First-principles data

- CuGaTeS (Cc), neutral S vacancy: r²SCAN+rVV10 change of the net moment by a vacancy 0.00 μB
- orthorhombic antiperovskite Sr3SiO: HSE06 net moment 0.00 μB per atom
- ErIrGa (Pnma): r²SCAN density 12.87 g/cm³, energy above competing phases -28 meV/atom, states at Fermi level 0.50 per eV per atom
- B20 MnGe, (110) surface: RPBE adsorption energy of H by RPBE -0.12 eV, adsorption energy of N by RPBE -0.32 eV, adsorption energy of H less that of N by RPBE 0.20 eV
- cubic La3BiO6 (#199): r²SCAN calculated band gap 3.05 eV
- tetragonal Ti2CuIn (#123): r²SCAN+rVV10 bulk modulus 118 GPa
- cubic Y27GeN26 (#225): HSE06 energy of formation -1.70 eV per atom
- triclinic FeWO4 (#2): r²SCAN+U net moment 0.00 μB per atom
- Cs2Ag2TiS4 (P42/mcm): r²SCAN net moment 0.00 μB per atom
- triclinic LiBeBO3 (#2): G₀W₀@r²SCAN calculated band gap by G0W0 9.90 eV
- monoclinic VSiO3 (#15), neutral Si vacancy (Vac_Si), Si-rich chemical potentials: r²SCAN+U defect formation energy 5.27 eV
- perovskite CaMoO3: r²SCAN+U lowest optical vibration at Γ 111 cm⁻¹
- orthorhombic Co7Ni3 (#38): r²SCAN largest atomic moment 2.02 μB, magnetisation 1.64 T, size of the spin polarisation at Fermi level 65 %, lead of parallel spins over the best other order 60 meV per magnetic atom
- orthorhombic InGaS3 (#36): HSE06+D3 net moment 0.00 μB per atom
- 2H-CuScO2 (P63/mmc), element: O: r²SCAN, initial state alone mean initial-state estimate of the O 1s binding energy 528.24 eV, range of the initial-state estimates of O 1s over the sites 0.00 eV
- tetragonal YSi3 (#139), interstitial Te (Te_i): r²SCAN volume that one added Te atom takes up 44.8 Å³, change of the cell's net moment with one Te atom added 0.00 μB